Simulation summary

At the rigid-ion Morse (force field) level, tetragonal Mg$_{3}$MnO$_{4}$ (space group No. 139) (remark: not the ground state) shows a compression modulus of 157 GPa.
According to DFT-PBEsol, orthorhombic Ba$_{2}$Sr$_{3}$Pd(100) (space group No. 71) (8.8 Å slab) has a DOS within ~0.2 eV of E$_{F}$ of 1.077 states/eV per atom.